When interstitial-type O defect near the boundary of non-crystalline Al2O3 on non-crystalline InGa3Zn2O8 (d = 2.2 Å from interface 1 (a-InGa3Zn2O8 side), Al_1In_1Zn_1 neighbour shell at q = +2, Al_2Ga_1Zn_1 at q = -2) is calculated with TASK (remark: one site in one model; a metastable level in HSE06; the glass itself may hold the carrier; the defect moves or rebonds away from this site; not converged with the cell's size; the same calculation in HSE06 missed its lab check), the +2/+1 trap level above the valence band edge of amorphous InGa3Zn2O8 is 0.29 eV.